formula; symmetry; experiment; method; result
Hg1 I2 Li2 Se1; Cmc21, #36; -; r²SCAN+rVV10; "calculated density 4.94 g/cc; energy relative to the most stable decomposition products 14 meV atom⁻¹; cohesive energy E_c 2.58 eV per atom"
Be2(NO2)F5; C2; -; optB86b-vdW; "calculated density 2.17 g/cc; energy relative to the most stable decomposition products 31 meV atom⁻¹"
Cl1 Ga1 Te1; Pmn21, #31; Cl1 Ga1 Te1 (phase not stated): density = 4.17 g/cm³; r²SCAN+D4; "calculated density 4.20 g/cc; energy relative to the most stable decomposition products 14 meV atom⁻¹"
NaLiMg2As2; P63mc; -; r²SCAN+rVV10; "calculated density 3.10 g/cc; cohesive energy E_c 2.86 eV per atom"
Cl1 I1; P21/c, #14; density = 3.66 g/cm³ (β, 273 K); r²SCAN+rVV10; "calculated density 4.04 g/cc; energy relative to the most stable decomposition products -5 meV atom⁻¹; cohesive energy E_c 1.63 eV per atom"
CuPd3O3; Pm-3m; -; DFT-r2SCAN; "calculated density 8.84 g/cc; cohesive energy E_c 3.77 eV per atom; total DOS at the Fermi energy 0.564 per eV per atom"
NbPtSi; Pnma; -; DFT-r2SCAN; "calculated density 11.52 g/cc; energy relative to the most stable decomposition products -108 meV atom⁻¹; cohesive energy E_c 6.46 eV per atom; total DOS at the Fermi energy 0.49 per eV per atom"
IrSbS; Pmn21; IrSbS (tolovkite, P213): density = 10.5 g/cm³; DFT-r2SCAN; "calculated density 9.86 g/cc; energy relative to the most stable decomposition products 35 meV atom⁻¹; cohesive energy E_c 4.74 eV per atom"
Bi5 Hg2 Li3 Na2; I4mm, #107; -; r²SCAN+rVV10; "calculated density 8.29 g/cc; energy relative to the most stable decomposition products 27 meV atom⁻¹; cohesive energy E_c 2.09 eV per atom; total DOS at the Fermi energy 0.29 per eV per atom"
B1 F4 H3 O1; R3, #146; -; r²SCAN+rVV10; "calculated density 1.77 g/cc; energy relative to the most stable decomposition products 34 meV atom⁻¹; cohesive energy E_c 4.33 eV per atom"
Al1 N5 Ti4; I4/mmm, #139; -; DFT-r2SCAN; "calculated density 5.16 g/cc; energy relative to the most stable decomposition products 89 meV atom⁻¹; cohesive energy E_c 6.42 eV per atom; total DOS at the Fermi energy 0.40 per eV per atom"
LaThBe4Si4; P4/mmm; -; DFT-r2SCAN; "calculated density 5.41 g/cc; energy relative to the most stable decomposition products 84 meV atom⁻¹; cohesive energy E_c 4.72 eV per atom; total DOS at the Fermi energy 0.38 per eV per atom"
AuCrSe2; R-3m; -; r²SCAN+rVV10; "calculated density 7.66 g/cc; cohesive energy E_c 3.77 eV per atom"
Cs2 I6 Pt1; I4/mmm, #139; -; r²SCAN+rVV10; "calculated density 5.65 g/cc; energy relative to the most stable decomposition products 56 meV atom⁻¹; cohesive energy E_c 2.74 eV per atom"
ZrRuSn; P-62m; -; DFT-r2SCAN; "calculated density 9.18 g/cc; energy relative to the most stable decomposition products 41 meV atom⁻¹; cohesive energy E_c 5.65 eV per atom; total DOS at the Fermi energy 0.36 per eV per atom"
Cu2 Si2 Y1; I4/mmm, #139; -; DFT-r2SCAN; "calculated density 5.80 g/cc; energy relative to the most stable decomposition products -99 meV atom⁻¹; total DOS at the Fermi energy 0.22 per eV per atom"